Calculated properties

Within r2SCAN molecular dynamics, the recoil ejection of Si from the surface of reconstructed NH2,NH-terminated amorphous Si3N4 after addition of HF at 3.4 per nm² (kick along the outward normal to the Si atom and not to its ligands, which has 3 Si-N and 1 Si-F bonds to the surface or its ligands and lies 2.02 Å below the highest atom, 1.16 nm² cell at 0 K, one trajectory after a recoil of 19.0 eV, the departing fragment being the kicked atoms with any ligands that hung on them, less any that have broken away) (remark: a learned potential made the glass) is found to have a normal kinetic energy of the departing fragment at 11.15 fs of 5.88 eV, a normal kinetic energy of the departing fragment at 23.89 fs of 4.44 eV, a normal kinetic energy of the departing fragment at 38 fs of 3.52 eV, a normal kinetic energy of the departing fragment at 54.08 fs of 2.73 eV, a normal kinetic energy of the departing fragment at 72.73 fs of 2.15 eV and a normal kinetic energy of the departing fragment at 91.89 fs of 1.87 eV. The recoil ejection of SiF(OH) from the surface of initially bare α-quartz SiO2(0001), closed by siloxane bridges, then modified (added HF: 3.5 per nm²) (kick along the outward normal to the group SiF(OH) as a whole, which has 2 Si-O bonds to the surface and whose Si lies 2.08 Å below the highest atom, 1.44 nm² cell at 0 K, one trajectory after a recoil of 19.79 eV, the departing fragment being the kicked atoms with any ligands that hung on them, less any that have broken away) was studied in r2SCAN molecular dynamics, where its normal kinetic energy of the departing fragment at 184.09 fs equals 0.31 eV. The recoil ejection of HfCl from the surface of amorphous HfO2 surface with 6.7 nm⁻² OH, modified by OH→Cl replacement at 3.3 nm⁻² (collective outward surface-normal recoil of 14.33 eV on HfCl with its co-shared ligands, 5 Hf-O, 1 Hf-Cl and 1 Cl-Hf substrate bonds, Hf 3.39 Å below the highest atom, 1.19 nm² cell, 0 K, one trajectory, ejecta = kicked atoms and ligands that came along, less those that separated) was studied in r2SCAN molecular dynamics (remark: may be off, as the trajectory didn't conserve energy well; a learned potential made the glass), where its normal kinetic energy of the departing fragment at 14.8 fs equals 12.00 eV, its normal kinetic energy of the departing fragment at 31.3 fs equals 8.27 eV, its normal kinetic energy of the departing fragment at 52.3 fs equals 5.16 eV, its normal kinetic energy of the departing fragment at 77.8 fs equals 3.43 eV, its normal kinetic energy of the departing fragment at 107.8 fs equals 2.66 eV and its normal kinetic energy of the departing fragment at 140.8 fs equals 2.56 eV. The recoil ejection of AlCl from the surface of initially bare α-Al2O3(0001), then modified (O replaced by 2 Cl: 2.9 per nm²) (kick along the outward normal to the group fragment of 1 Al and 1 Cl as a whole, which has 2 Al-O and 2 Al-Cl bonds to the surface and whose Al lies 1.64 Å below the highest atom, 1.37 nm² cell at 0 K, one trajectory after a recoil of 9.496 eV, the departing fragment being the kicked atoms with any ligands that hung on them, less any that have broken away) was studied in r2SCAN molecular dynamics (remark: may be off, as the trajectory didn't conserve energy well), where its normal kinetic energy of the departing fragment at 9.61 fs equals 8.05 eV, its normal kinetic energy of the departing fragment at 21.25 fs equals 5.70 eV, its normal kinetic energy of the departing fragment at 34.69 fs equals 4.22 eV, its normal kinetic energy of the departing fragment at 48.77 fs equals 3.38 eV, its normal kinetic energy of the departing fragment at 64.82 fs equals 2.69 eV and its normal kinetic energy of the departing fragment at 84.37 fs equals 2.07 eV. The recoil ejection of Zr from the surface of monoclinic-phase ZrO2 (-111), bare prior to replacing O with 2 F (3.0 per square nanometre) (kick along the outward normal to the Zr atom, which has 4 Zr-O and 3 Zr-F bonds to the surface and lies 1.76 Å below the highest atom, 1.33 nm² cell at 0 K, one trajectory after a recoil of 20.15 eV, the departing fragment being the kicked atoms with any ligands that hung on them, less any that have broken away) was studied in r2SCAN molecular dynamics, where its normal kinetic energy of the departing fragment at 118.5 fs equals 0.85 eV, its normal kinetic energy of the departing fragment at 158.9 fs equals 1.26 eV and its normal kinetic energy of the departing fragment at 193.16 fs equals 1.35 eV.